Calculated properties

According to r2SCAN+rVV10, amorphous 67.5SiO₂–32.5Al₂O₃ (mol%) (remark: a learned potential made the glass) has a density (d) of 2.603 g/cc, a Young's modulus of elasticity of 86.5 GPa, a mean number of nearest neighbours around a cation of 4.19, an average bond length of 1.714 angstrom and a per-atom formation energy of -3.04 eV per atom.

According to r2SCAN+rVV10, amorphous 65.5ZnO–21.2In₂O₃–13.3ZrO₂ (mol%) (remark: a learned potential made the glass) has a density (d) of 6.073 g/cc, a Young's modulus of elasticity of 98.3 GPa, a mean number of nearest neighbours around a cation of 4.89, an average bond length of 2.076 angstrom and a per-atom formation energy of -1.91 eV per atom.

At the r2SCAN with HSE06's shift level, a-Al-Zr-Sr-O-N (cation ratio Al:Zr:Sr = 76:15:9, N/(N+O) = 0.06) (remark: a learned potential made the glass) shows a calculated Tauc band gap of 5.06 eV and an index of refraction at 633 nm of 1.797.

According to r2SCAN with HSE06's shift, a-Si₂₂Ge₁₀Sb₁₀Te₅₈ (remark: a learned potential made the glass) has an index of refraction at 1550 nm of 3.598.

At the r²SCAN level, a-Si₀.₄₄Y₀.₂₈Mg₀.₂Ti₀.₀₈O₀.₉N₀.₅₀₆ (remark: a learned potential made the glass) shows a ΔE_form of -2.49 eV per atom.

At the r2SCAN with HSE06's shift level, a-Si₀.₆₆Zr₀.₁₉La₀.₁₅O₀.₆₀₉N₀.₈₇₇ (remark: a learned potential made the glass) shows a calculated Tauc band gap of 3.70 eV and an index of refraction at 633 nm of 2.086.

At the r²SCAN level, amorphous Co66B25Si9 (remark: a learned potential made the glass) shows a density (d) of 7.748 g/cc, an average coordination number of 11.8, an average bond length of 2.367 angstrom and a per-atom formation energy of -0.0655 eV per atom.

At the r²SCAN level, amorphous Si95Zr5 oxynitride with 7% N (remark: a learned potential made the glass) shows a static k value of 4.62.